Calculated properties

Within r²SCAN, MgSe2O5 in Pbcn, no. 60 is found to have an isochoric specific heat capacity (298 K) of 0.573 J/(g K).
Within r²SCAN, wollastonite (CaSiO3) in P-1, no. 2 is found to have an isochoric specific heat capacity (298 K) of 0.730 J/(g K).
Hg4OF6 in P6_3mc, no. 186 was studied in r²SCAN, where its isochoric specific heat capacity (298 K) equals 0.268 J/(g K).
Within r²SCAN, CaTiB2O6 in R-3, no. 148 is found to have an isochoric specific heat capacity (298 K) of 0.764 J/(g K).
Within r2SCAN+rVV10, DyNa3Cl6 in P2_1/c, no. 14 is found to have an isochoric specific heat capacity (298 K) of 0.535 J/(g K).
Within r2SCAN+rVV10, Hg3Cs2Ge2S8 in P-1, no. 2 is found to have an isochoric specific heat capacity (298 K) of 0.271 J/(g K).
AlNdBa2O5 in P2_1, no. 4 was studied in r²SCAN, where its isochoric specific heat capacity (298 K) equals 0.350 J/(g K).
Within r2SCAN+U, AlCoO3 in R-3, no. 148 is found to have an isochoric specific heat capacity (298 K) of 0.596 J/(g K).
Within r2SCAN+rVV10, TiC2N6H12F6 in C2/m, no. 12 is found to have an isochoric specific heat capacity (298 K) of 1.17 J/(g K).
Cs2GeF6 in Fm-3m, no. 225 was studied in r²SCAN, where its isochoric specific heat capacity (298 K) equals 0.421 J/(g K).
Within r²SCAN, AuLiS in Fddd, no. 70 is found to have an isochoric specific heat capacity (298 K) of 0.288 J/(g K).
Within r²SCAN, ZnMgO2 in Pna2_1, no. 33 is found to have an isochoric specific heat capacity (298 K) of 0.623 J/(g K).